Calculated properties

Q: What does r²SCAN give for an O atom (bonded to 1 Ga and 2 Zn; 3.66 Å from the defect) at an O vacancy (charge 0; the missing O was bonded to 1 Ga and 2 Zn; nearest metals Zn at 1.3 Å, Ga at 1.8 Å, Zn at 2.8 Å, Ga at 3.0 Å and Zn at 3.1 Å) in Ga-Zn-O in the amorphous phase (Ga:Zn at. ratio 2:1) (remark: such values missed their lab check; a learned potential made the glass; includes a lasting rearrangement of the glass)?
A: The quadrupole coupling C_Q of ¹⁷O is 5.74 MHz and the field-gradient asymmetry η is 0.10.

Q: What does r²SCAN+rVV10//rev-vdW-DF2 give for N(CH3)2 ligand dissociation on Al/Ir-terminated IrAl(110) (Al(N(CH3)2)F* → AlF* + N(CH3)2*) (remark: this method puts whole depositions too far uphill)?
A: The reaction energy (each species adsorbed separately) is 0.39 eV.

Q: What does transition-state theory on rev-vdW-DF2//r²SCAN+rVV10 give for the reaction Ru(dmbd)(CO)3 → Ru(dmbd)(CO)2* + CO* (Ru(dmbd)(CO)3 = tricarbonyl(2,3-dimethylbutadiene)ruthenium) at a full inhibitor layer of ethanol (bound by EtOH → C2H5O* + ½ H2; 6.7 per nm²) on bare TiN(100) (1.78 nm² cell, gas at 10 Pa) (remark: not checked against measurements; an unconfirmed saddle; the product can fall back, so it assumes a further step that takes 1 s; with estimated vibrations)?
A: The log10 of the net rate per site in s⁻¹, ignoring competing reactions (150 °C) is -29.5, the log10 of the net rate per site in s⁻¹, ignoring competing reactions (250 °C) is -27.0 and the log10 of the net rate per site in s⁻¹, ignoring competing reactions (350 °C) is -25.3.

Task: estimate the CCSD(T)//ωB97X-D3(BJ) result for the Br-loss channel forming RhBr⁻ in DEA to gaseous RhBr2 (remark: not checked against measurements; spin-contaminated).
Answer: thermochemical threshold energy at 0 K 0.93 eV